DFT results

At the r²SCAN level, the (001) surface of BaIr2GaP (I4mm) (ending in Ga over 2 Ir) shows a workfunction of 4.6 eV.
At the HSE level, a Zn-site vacancy in zinc tin selenide Zn2SnSe4 (I-4) (position 2a, x/a = 0, y/b = 0, z/c = 0) (remark: further charges may be stable) shows a trap level Et − Ev (-2/0) of 0.90 eV and a trap depth Ec − Et (-2/0) of 0.87 eV.